rock-salt LaSe [Fm-3m], (100) surface by r2SCAN+rVV10 => E_surf 0.70 J m⁻²
palladium niobium selenide (PdNb2Se6) [C2/m, monoclinic], neutral missing Se atom (VSe), selenium-rich environment by r2SCAN+rVV10 => E_f 1.73 eV
potassium silver bromide (KAgBr2) [P2/m, monoclinic] by r2SCAN+rVV10 => formation energy -1.14 eV per atom
lead zinc fluoride (PbZnF6) [R-3, rhombohedral] by r2SCAN's harmonic phonons => fixed-lattice zero-point renormalisation (ZPR) of the bandgap using r2SCAN phonons -614 meV, electron–phonon band gap shift at 300 K from r2SCAN phonons, excluding thermal expansion -884 meV